DFT results

Crystal & System & Theory & Remark & Result \\
\hline
cyclo[C(CH$_2$CH$_3$)(SiCl$_2$)CHCHCHCH]* → cyclo[C(CH$_2$CH$_3$)(SiCl)CHCHCHCH]* + Cl* on Ru/Si-terminated CsCl-type RuSi(110) & - & rev-vdW-DF2 & - & transition-state Si–Cl bond length for the bond being broken 2.83 Å; magnitude of the imaginary frequency at the transition state in the rigid-slab approximation 66 cm^-1; q$_{Bader}$(ads) at the TS -0.37 e; ΔE$_{ZPE}$‡ for the forward reaction -0.02 eV \\
dissociation of adsorbed SiClCH₃ into adsorbed SiCH₃ and an adsorbed Cl atom on Si-terminated PtSi(011) (axes b < a < c) & - & rev-vdW-DF2 & - & transition-state Si–Cl bond length for the bond being broken 2.69 Å; magnitude of the imaginary frequency at the transition state in the rigid-slab approximation 142 cm^-1; q$_{Bader}$(ads) at the TS 0.05 e; ΔE$_{ZPE}$‡ for the forward reaction -0.02 eV \\
reaction SiCl* + H* → HCl* + Si* on Si-terminated tetragonal MoSi2(112) precovered with 14.5 O per nm² & 1.24 nm² cell & rev-vdW-DF2 & the layer has a lower arrangement that the search missed; the barrier may be too high, as the path starts above the reactants' lowest state; the surface itself rearranges; the layer rearranges into a higher form than its reference, and a lower one may exist; may include a further rebuilding of the surface & transition-state Si–Cl bond length for the bond being broken 2.53 Å; TS Cl···H distance (bond formation) 1.55 Å; magnitude of the imaginary frequency at the transition state in the rigid-slab approximation 770 cm^-1; q$_{Bader}$(ads) at the TS 0.00 e; ΔE$_{ZPE}$‡ for the forward reaction -0.12 eV \\
SiCl$_3$CH$_3$(ads) → SiCl$_2$CH$_3$(ads) + Cl(ads) on the Ru(0001) surface & - & rev-vdW-DF2 & - & transition-state Si–Cl bond length for the bond being broken 2.16 Å; magnitude of the imaginary frequency at the transition state in the rigid-slab approximation 102 cm^-1; q$_{Bader}$(ads) at the TS -0.09 e; ΔE$_{ZPE}$‡ for the forward reaction -0.02 eV \\